Simulation summary

Task: estimate the DFT (PBEsol) result for Sc2AlB5N8 (Cm) (remark: doubtful: the cell and its end members may not have kept one structure).
Answer: enthalpy of mixing ΔH_mix from the Cm end members Al3B5N8 and Sc3B5N8 49.62 meV/atom